Calculated properties

* Mo4SeTe7 (space group Pm, no. 6): MACE-MPA-0 (machine-learned potential) (remark: doubtful: it includes the strain energy of another functional's geometry) formation energy -0.28 eV per atom